Compound, Symmetry, System, Theory, Remark, N↑ − N↓ summed over all Hf atoms [electrons], N↑ − N↓ summed over all O atoms [electrons], N↑ − N↓ summed over all Sr atoms [electrons], N↑ − N↓ summed over all Y atoms [electrons]
polar orthorhombic HfO2, #29, "defect pair of Hf-site Y and Hf-site Sr (Y_Hf–Sr_Hf), charge state 0, total spin 1/2, approximate point group C1", r²SCAN on HSE06 geometries, "a lower, rearranged state exists; the electron may be partly the host's own", -0.04, 1.04, 0.00, 0.00